{"formula": "anatase TiO2(101) fluorinated to 5.2 terminal and 5.2 bridging F per nm²", "case": "I atom (bonded to Ti of the surface) of reacted SiH2I2 (split into FH2ISi (with F from the slab, with no bond to the surface) and I (on Ti)), θ = 0.86 nm⁻²", "xc": "HSE06 ΔSCF on r2SCAN+rVV10 geometries", "remark": "its lab check passed, but had no case like this; other products may be lower", "core-level I 3d5/2 binding energy (from the vacuum level of the adsorbate-free surface, calibrated to one measured line) [eV]": 625.77}